Simulation summary

CH adsorbed on O-precovered Ir(111) with 9.7 O atoms per nm², 1.03 nm² cell by rev-vdW-DF2 (remark: the layer rearranges into a higher form than its reference, and a lower one may exist; the search may have missed a lower arrangement of the layer) => minimum bond length from adsorbed-species carbon to surface iridium 2.00 Å, d(C–H) in the adsorbate 1.10 Å